Computed values

Ba2PdPH (P21/m) was studied in PBEsol (remark: without LO-TO splitting), where its highest zone-center phonon equals 1376 cm⁻¹.
The (100) face of Zr4NiCu (I422) (13.1 Å film) was studied in r2SCAN, where its mean distance to the nearest neighbour equals 2.666 Å, its distance between the film's outermost nuclei equals 11.50 Å and its shortest distance between two atoms equals 2.565 Å.
The (010) surface of Zr2CoGa (P21/m) (7.5 Å film) was studied in HSE06 (remark: doubtful: it includes the strain energy of another functional's geometry), where its surface energy equals 1.8 J/m².
Within r2SCAN, the neutral Hf_Al defect (12-fold site) in HfCoAl5 (P4/mmm) (28-atom cell) is found to have a density of states within about 0.4 eV of the Fermi level of 0.378 states/eV per atom.
The neutral Si_i defect in Sc8Si3Te4Se (R-3m) (32-atom cell, from the pure elements) was studied in PBEsol, where its formation energy equals 2.4 eV.
Within r2SCAN, the Ti_Fe defect in epsilon-iron monosilicide (6.25% Ti) is found to have a net spin moment of the cell of 10.04 μB and a largest spin moment on one atom of 1.653 μB.
Within r2SCAN, SnPb3Se2Te2 (Imm2) is found to have a mean distance from Sn to its 6 nearest neighbours of 3.161 Å.
The Lu_Pb defect (3-fold site) in minium (red lead) (1 in 12) was studied in LDA, where its computed widest gap near the Fermi level equals 1.193 eV and its computed gap between filled and empty levels equals 0.000 eV. Experimentally, undoped Pb3O4 (red lead, P42/mbc) has a band gap of 2.25 eV.
Within HISS+SOC, ordered NbAs0.5P0.5 (C2) is found to have a computed gap between filled and empty levels of 0.000 eV.
Within PBEsol, TaPtIn (F-43m) is found to have a volume of 20 Å³ per atom.
Within r²SCAN+rVV10, Nb substituting for Ti in Tl3TiOF5 (P1) (1 in 4) (remark: doubtful: it includes the strain energy of another functional's geometry) is found to have a substitution energy of 2.3 eV.
Within HSEsol, the (100) face of SrRhSn (P4/nmm) (11.2 Å film) is found to have a computed band gap of 0.0 eV.
An atomically thin sheet of MgS2C2O6F6 (R-3) (2 layers) was studied in TASK (remark: doubtful), where its computed smallest direct gap equals 8.731 eV.
The (010) face of ZnVO3 (Cmcm) (10.2 Å film) was studied in r2SCAN, where its largest spin moment on one atom equals 0.803 μB.
The (100) face of Ta8Nb5 (P-1) (15.7 Å film) was studied in PBEsol, where its density of states within about 0.2 eV of the Fermi level equals 1.285 states/eV per atom.
The (110) face of ScInMnSe3 (Cmcm) (3.7 Å film) was studied in HSE06 (remark: not the ground state), where its ionization energy equals 4.9 eV.
Within r2SCAN, the neutral C_i defect in ZrNb4CrC6 (P2/m) (24-atom cell) (remark: not the ground state) is found to have a density of states within about 0.4 eV of the Fermi level of 0.352 states/eV per atom, a spin polarisation near the Fermi level of 8.94 %, a net spin moment of the cell of 3.837 μB and a largest spin moment on one atom of 1.843 μB.
Within WC, Mn3PtNi4 (Cmmm) (remark: doubtful: it includes the strain energy of another functional's geometry) is found to have a formation energy of -0.1 eV per atom.
Within r2SCAN, the neutral V_Ru defect (14-fold site) in Ta5Ru6Cu (Immm) (24-atom cell) is found to have a mean outward shift of the defect site's first shell of neighbours of -0.033 Å and a largest shift of a host atom of 0.101 Å.
The neutral V_Si defect (site 3 of 5) in GeSi5 (P63mc) (48-atom cell, Ge-rich) was studied in HSE06 (remark: doubtful: it includes the strain energy of another functional's geometry), where its formation energy equals 3.2 eV.
Within HSE06, the (001) surface of Zn2ZrF8 (C2/m) (12.8 Å film) is found to have a computed band gap of 7.1 eV.
Within MS-PBEl, ThNiSi (I41md) (remark: doubtful: it includes the strain energy of another functional's geometry) is found to have a formation energy of -0.7 eV per atom.
The Ru_Co defect in CoPtNi2Al2 (P4mm) (1 in 4) was studied in HSE06 (remark: doubtful: it includes the strain energy of another functional's geometry), where its substitution energy equals 0.4 eV.
Within SevenNet-0 (machine-learned potential), NiGe4 (P4/nbm) (remark: without LO-TO splitting) is found to have a highest zone-center phonon of 224 cm⁻¹.